We ran PBEsol on a sheet of SnZrS2Te2 (under an in-plane biaxial strain of -0.75%) and found that its average DOS within approximately ±0.2 eV of the Fermi level is 0.280 states/eV per atom.
We ran PBEsol on TaCo (space group P-6m2) (remark: doubtful) and found that its average DOS within approximately ±0.2 eV of the Fermi level is 1.373 states/eV per atom.